hexagonal tantalum mononitride (space group P-6m2, no. 187), WC structure, uniaxial tensile stress along [2-1-10] superimposed on a constant 2 GPa hydrostatic tension, stress and strain measured from the hydrostatically prestressed state by r2SCAN meta-GGA -> enthalpy change ΔH at a tensile strain of 30% 920.4 meV/atom